First-principles data

Formula, Symmetry, System, Theory, Remark, Result
reactant complex of the gas-phase ligand exchange Cu(P(CH3)3)(acac) + AlH3 → CuH(P(CH3)3) + AlH2(acac), -, singlet; acac: acetylacetonate, r2SCAN-D4//ωB97X-D3(BJ), not checked against measurements, enthalpy at 298 K relative to the separated reactants -145.8 kJ/mol
Ga-doped wurtzite Al0.67Sc0.33N with Ga on 25% of cation sites, -, "zero external stress, single Al20Sc16Ga12N48 SQS cell, lowest-lying free (unconstrained) switching path found, 48-f.u. cell", HSE06 on r2SCAN+rVV10 geometries, not checked against measurements, switching barrier 66.8 meV per formula unit
a-HfO2 on a-InGa3Zn2O8, -, O atom (bonded to 2 Ga at 1.79 to 1.89 Å and 1 In at 2.09 Å; 2.0 Å into the amorphous InGa3Zn2O8 from the interface) in a stack, HSE06 hybrid DFT, one small model of the interface, intrinsic-atomic-orbital (IAO) charge of O (ground state) -0.80 e
B-O bond cleavage in B(OH)2-OSi(OH)3 (a borosilicate glass cluster model) by HF with H3O⁺ in aqueous solution, -, "3 extra explicit H2O, [preassociated etchant] = 1 M, associative mechanism", r2SCAN-D4/SMD//B3LYP-D4, this method missed its lab check, "Gibbs energy of the reactant complex relative to the separated reactants (25 °C) 19.2 kJ/mol; Gibbs energy of the first transition state relative to the separated reactants (B-F forms and H transfer, 25 °C) 42.7 kJ/mol; Gibbs energy of the first intermediate relative to the separated reactants (adduct, 25 °C) 10.3 kJ/mol; Gibbs energy of the second intermediate relative to the separated reactants (adduct, 25 °C) 2.9 kJ/mol; Gibbs energy of the third transition state relative to the separated reactants (B-O breaks and 2 H transfers, 25 °C) 43.2 kJ/mol; Gibbs energy of the product complex relative to the separated reactants (25 °C) 24.4 kJ/mol"
clean (110) surface of tungsten, -, "inhibitor layer of ethanol (bound by EtOH → C2H5O* + ½ H2), surface cell area 1.48 nm²", RPBE//r2SCAN+rVV10, r2SCAN+rVV10 missed its lab check on layers' densities and losses, reaction energy per added molecule (from 5.4 to 6.1 per nm²) 0.25 eV; reaction energy per added molecule (from 6.1 to 6.7 per nm²) 0.66 eV; reaction energy per added molecule (from 6.7 to 7.4 per nm²) 1.25 eV
the reaction SiH3OC(CH3)(CHC(CH3)(O))* → SiH2OC(CH3)(CHC(CH3)(O))* + H* on Co/Si-terminated CoSi2(110), -, -, optB88-vdW//rev-vdW-DF2, "not checked against measurements; a lower, chelated state may have been missed", reaction energy (each species adsorbed separately) -0.71 eV
the gas-phase dissociation H2O2 → HO2 + H, -, parent molecule: hydrogen peroxide, r2SCAN-D4//ωB97X-D3(BJ), not checked against measurements, bond dissociation energy at 0 K 3.41 eV
zincblende Si0.5Ge0.5, -, "pair made of the hydrogen interstitial and the hydrogen interstitial, an ordered alloy, charge 0, C2v symmetry, local vibrational mode: the 3rd highest of 4, mainly a rattling of the whole H2 molecule", PBEsol at r2SCAN's lattice, -, "harmonic wavenumber (64-site cell, one k-point) 697 cm-1"
gas-phase dissociative ionization e⁻ + tBuOH → OtBu + H⁺ + 2 e⁻, -, parent molecule: tert-butanol, CCSD(T)//ωB97X-D3(BJ), -, thermochemical threshold energy at 0 K 18.13 eV
Ga-substituted polar orthorhombic ZrO2 with Ga on 6.25% of cation sites and 1.56% of the O sites vacant to compensate it, -, "film orientation (001), biaxial strain +2%, alloy model: one Zr30Ga2O63 SQS, domain state: single, tensor axes: 1 = long axis, 3 = P direction from the fluorite reference", r2SCAN+rVV10, not checked against measurements, elastic constant C44 69 GPa; elastic constant C55 41 GPa; elastic constant C66 74 GPa
CdI2-type VI2, -, -, RPBE//rev-vdW-DF2, not checked against measurements; open d shells are described poorly without a U, harmonic free energy of formation at 200 °C (from solid V and I2 gas at 1 bar) -0.239 eV/atom; harmonic free energy of formation at 300 °C (from solid V and I2 gas at 1 bar) -0.184 eV/atom; harmonic free energy of formation at 400 °C (from solid V and I2 gas at 1 bar) -0.130 eV/atom
amorphous ternary oxide containing indium and zinc in a mole ratio of 1 to 3, -, "O atom (neighbours Zn at 1.93 Å (which has 4 O), Zn at 1.96 Å (4 O), Zn at 2.00 Å (4 O), In at 2.26 Å (6 O)), undefected host, quenched structure no. 3, broadening width 1 eV, energies corrected to reproduce the experimental peak in ZnO", r2SCAN with half a core hole, not checked against measurements; a learned potential made the glass, peak cross-section of the O K-edge absorption (1st of 3 peaks) 1.14 Mb; peak cross-section of the O K-edge absorption (2nd of 3 peaks) 0.97 Mb; peak cross-section of the O K-edge absorption (3rd of 3 peaks) 0.80 Mb
gas-phase dissociative electron attachment e⁻ + ZnMe(nBu) → Zn(nBu)⁻ + CH3, -, -, ωB97M-V//ωB97X-D3(BJ), not checked against measurements, thermochemical threshold energy at 0 K 2.34 eV
wet-etch step in which H3PO4 in water breaks the Ga-As bond of the GaAs cluster model Ga(OH)2(H2O)-AsH2, -, "2 additional explicit water molecules, 1 M etchant, pathway in which the metal first binds the incoming group", LC-ωPBE-D3(BJ)/SMD//B3LYP-D4, "this method missed its lab check; the metal has fewer neighbors than in many solids, so may react far more easily than its film; the metal may hold too few waters; ωB97M-V's barriers on metals are below measured ones", "Gibbs energy barrier at 25 °C (largest rise from the reactants or any minimum reached first) 50.1 kJ/mol; log10 of the Eyring rate per bond in s⁻¹ (25 °C, 1 mol/L of etchant) 4.0"
the reaction AlH2(Me-amd)* → AlH(Me-amd)* + H* on Al/Rh-terminated RhAl(110), -, "Me-amd: N,N'-dimethylacetamidinate", rev-vdW-DF2, this method missed its lab check, activation barrier from the adsorbed reactant 0.05 eV; energy of the transition state relative to the gas-phase reactant -3.35 eV
the reaction Rh(CH2CHCH2)(CO)2(g) + 1/4 H2O(g) → Rh(s) + 11/12 CH3CHCH2(g) + 9/4 CO(g), -, -, r2SCAN+rVV10//rev-vdW-DF2, "this method missed its lab check, putting depositions too far uphill", electronic reaction energy 1.20 eV; reaction free energy with each gas at 1 bar (200 °C) -0.21 eV; reaction free energy with each gas at 1 bar (300 °C) -0.48 eV; reaction free energy with each gas at 1 bar (400 °C) -0.75 eV
"dissociative (e,2e) reaction of gas-phase HfCl(NH3) leading to neutral Hf(NH3) and the Cl⁺ ion", -, -, B2GP-PLYP-D3(BJ)//ωB97X-D3(BJ), not checked against measurements, thermochemical threshold energy at 0 K 18.55 eV
β-Si3N4, P6_3/m, "nitrogen-on-silicon antisite, charge +2, spin 1/2, about Cs symmetry, nucleus: Si with 4 N at 1.72 to 1.73 Å, 1.72 Å from the atom with the most spin, the lower in isotropic coupling's size of 2 such", PBEsol on HSE06 geometries, the isotropic part lacks core polarization, isotropic ²⁹Si hyperfine coupling a 23.8 MHz; axial ²⁹Si hyperfine coupling b (A∥ = a + 2b) 0.77 MHz
AlH2(CH3)(ads) → AlH2(ads) + CH3(ads) on mixed-terminated (Al/Co) CoAl(110), -, -, r2SCAN+rVV10//rev-vdW-DF2, this method puts whole depositions too far uphill; the slab's lower magnetic state isn't used, reaction energy (each species adsorbed separately) 0.59 eV
iPrOH adsorbed on bare InP(110), -, "coverage 0.68 per nm², intact", RPBE-D3//r2SCAN+rVV10, the same calculation in r2SCAN+rVV10 missed its lab check, adsorption energy (negative if bound) -0.87 eV
gaseous TaCl4(NMe2)⁺, -, "doublet, cation of: tetrachloro(dimethylamido)tantalum", ωB97X-D3(BJ), -, Hirshfeld charge on the Ta atom 0.67 e; least positive Hirshfeld charge on one Cl atom -0.07 e; most positive Hirshfeld charge on one Cl atom 0.00 e; Hirshfeld charge on the dimethylamido ligand 0.46 e; Hirshfeld spin population on the Ta atom -0.01; lowest Hirshfeld spin population on one Cl atom 0.00
the gas-phase reaction ZrF4(py) → ZrF4 + pyridine, -, py: pyridine, a collision-limit estimate on CCSD(T)//PBE0-D3(BJ), not checked against measurements, log10 of an upper bound on the high-pressure rate constant in s⁻¹ (200 °C) 5.8; log10 of an upper bound on the high-pressure rate constant in s⁻¹ (300 °C) 7.8; log10 of an upper bound on the high-pressure rate constant in s⁻¹ (400 °C) 9.3
rock-salt TiN(001) / L12 Al3Sc(111) junction, -, "stacking listed from the bottom, 10:3 coincidence supercell, up to 1.8% strain, close-packed rows aligned", PBEsol + Landauer transport, the same calculation in r2SCAN missed its lab check on sharp joins of pure metals; an idealized interface, specific resistance 2.74 fΩ m²; mean electron reflection probability (incident from the lower TiN) 78.2 %; mean electron reflection probability (incident from the upper Al3Sc) 55.1 %; Landauer conductance per area 0.2437 ×10¹⁵ S/m²
aqueous [TiF3(OH)(H2O)2] complex, -, "distorted octahedron, spin multiplicity 1", B3LYP-D4/C-PCM with no outer waters, -, shortest bond length from Ti to F 1.814 Å; longest bond length from Ti to F 1.834 Å; bond length from Ti to hydroxide 1.803 Å; shortest bond length from Ti to water 2.214 Å; longest bond length from Ti to water 2.283 Å